Calculated properties

| Compound | Space group | Case | Method | Bader effective charge of an individual Se atom at a distance of 4.9 Å from the defect center [e] |
|---|---|---|---|---|
| 2H-tungsten diselenide | P63/mmc | N incorporated on the Se sublattice neighboring N incorporated on the Se sublattice, 2H structure, lattice parameters fixed at measured values, net charge 0 | r2SCAN | -0.56 |